Calculated properties

Q: What does DFT (r2SCAN) give for Br_i diffusion in rutile GeO2 (path: the lowest for long-range travel, charge -1) (remark: a rival form or path lies close; not checked against measurements)?
A: The Em(ΔV/V0 = -1.5%, hydrostatic strain) is 1.075 eV, the Em(ΔV/V0 = +1.5%, hydrostatic strain) is 1.055 eV, the migration energy at +2% biaxial strain in the (001) plane is 0.659 eV, the minimum hopping barrier among orientations at ε = -1% under uniaxial stress σ ∥ [100] is 1.149 eV and the minimum hopping barrier among orientations at ε = +1% under uniaxial stress σ ∥ [100] is 1.078 eV.

Q: What does DFT (r2SCAN) give for Be_i diffusion in Mg1 O1 (path: the lowest for long-range travel, charge +2) (remark: not checked against measurements)?
A: The Em(ΔV/V0 = -1.5%, hydrostatic strain) is 2.355 eV, the Em(ΔV/V0 = +1.5%, hydrostatic strain) is 2.204 eV, the migration energy at -2% biaxial strain in the (001) plane for the most favorable orientation is 2.214 eV, the migration energy at +2% biaxial strain in the (001) plane for the most favorable orientation is 1.809 eV, the minimum hopping barrier among orientations at ε = -1% under uniaxial stress σ ∥ [110] is 2.268 eV and the minimum hopping barrier among orientations at ε = +1% under uniaxial stress σ ∥ [110] is 2.090 eV.